First-principles data

bare Ru(0001) versus methylated amorphous SiO2 (a model of SiOCH), with 2.8 Si-CH3 and 1.4 OH per nm², initial uptake of tetrakis(dimethylamido)titanium with no inhibitor, precursor at 10 Pa / transition-state theory on r2SCAN+rVV10 (no better than guessing on published processes) (remark: this method missed its lab check on sticking probabilities; first steps on ideal surfaces, not a film's selectivity; one patch of a glass that a learned potential made; the slab may have a lower form; this approach missed its lab check on selectivity; uptake on Ru(0001) may be too high; uptake on SiOCH may be too high) / log10 of the uptake rate ratio of Ru(0001) to SiOCH at 150 °C 0.0 / log10 of the uptake rate ratio of Ru(0001) to SiOCH at 250 °C 0.0 / log10 of the uptake rate ratio of Ru(0001) to SiOCH at 350 °C 0.0